Simulation summary

Task: estimate the RPBE//rev-vdW-DF2 result for the decomposition of surface-bound CCO to surface-bound C2 and oxygen adatom on Rh(211) (remark: not checked against measurements).
Answer: reaction energy for separately adsorbed reactants and products 0.25 eV